Simulation summary

DFT-PBEsol gives the (11-20) surface of ZnGeN2 (R3m) (4.8 Å film) a calculated energy gap of 0.61 eV. Experiment gives bulk ZnGeN2 (Pna21) a band gap of 3.3 eV (approximate value).